Calculated properties

VClBr$_3$ (space group Pmn2$_1$, #31), at 2 GPa by r2SCAN+D3(BJ) -> electron spin polarization in an energy window around E$_F$ 100 %
Y3CoZn2 (space group P4/mmm) by r²SCAN -> electron spin polarization in an energy window around E$_F$ -6.46 %, largest on-site spin moment 1.538 μ_B
CrCuO$_4$ (space group Cmcm, #63), +0.8% uniaxial strain along [100] by PBEsol -> electron spin polarization in an energy window around E$_F$ -49.82 %, largest on-site spin moment 0.574 μ_B, energy difference ΔE with respect to the unstrained lattice 0.315 meV atom⁻¹, axial stress under uniaxial loading (tensile positive) 1.128 GPa
CaFe2BiO6 (space group R3), spins ferromagnetic by r²SCAN (remark: doubtful) -> electron spin polarization in an energy window around E$_F$ 48.39 %
Ru$_4$VGe$_3$ (space group I4/mmm, #139) by SCAN (remark: doubtful) -> electron spin polarization in an energy window around E$_F$ 59.27 %
InFe$_7$N$_2$ (space group P4/mmm, #123) by r²SCAN -> electron spin polarization in an energy window around E$_F$ -66.67 %, largest on-site spin moment 2.949 μ_B
Ni$_2$Co$_5$Mn$_3$ (space group P3m1, #156), on the lattice of Mn3Co5Pd2 by PBEsol -> electron spin polarization in an energy window around E$_F$ -13.94 %
Pt$_3$VSe$_6$Te$_2$ (space group P3m1, #156), +1% uniaxial strain along [11-20] by rev-vdW-DF2 -> electron spin polarization in an energy window around E$_F$ 45.83 %, largest on-site spin moment 1.682 μ_B, energy difference ΔE with respect to the unstrained lattice 0.540 meV atom⁻¹, axial stress under uniaxial loading (tensile positive) 0.866 GPa
NiPt$_2$Pd$_3$Fe$_2$ (space group Pmm2, #25) by PBEsol -> electron spin polarization in an energy window around E$_F$ -38.60 %, largest on-site spin moment 2.914 μ_B
V$_2$SnS$_6$ (space group C2/m, #12), spins ferromagnetic by r2SCAN+D3(BJ) -> electron spin polarization in an energy window around E$_F$ 72.87 %, largest on-site spin moment 1.166 μ_B
ScCuRbF$_6$ (space group P312, #149), on the lattice of RbCuAlF6 by MS-B86bl -> electron spin polarization in an energy window around E$_F$ -100 %, largest on-site spin moment 0.774 μ_B
Al$_4$AgCoRu$_3$ (space group Fmm2, #42), +1.2% biaxial strain in the (001) plane by PBEsol -> electron spin polarization in an energy window around E$_F$ -31.71 %, largest on-site spin moment 1.577 μ_B, energy difference ΔE with respect to the unstrained lattice 2.354 meV atom⁻¹, average in-plane normal stress (+ tensile, − compressive) 2.254 GPa
AuFeY$_2$ (space group P4/mmm, #123) by PBEsol -> electron spin polarization in an energy window around E$_F$ -29.92 %, E$_{MCA}$/V (easy axis positive) -1.990 MJ/m³, M$_{orb}$ for the most magnetic atomic species 0.056 μ_B
Eu$_4$Sb$_2$O (space group I4/mmm, #139), +2.4% biaxial strain in the (001) plane, other dimensions held by r²SCAN -> electron spin polarization in an energy window around E$_F$ 98.96 %, largest on-site spin moment 6.583 μ_B
GaInNd$_2$ (space group P4/mmm, #123) by PBEsol -> electron spin polarization in an energy window around E$_F$ 71.67 %, largest on-site spin moment 3.389 μ_B
AlCuPtRu (space group F$\bar{4}$3m, #216) by HSEsol (remark: doubtful) -> electron spin polarization in an energy window around E$_F$ -48.95 %, largest on-site spin moment 1.493 μ_B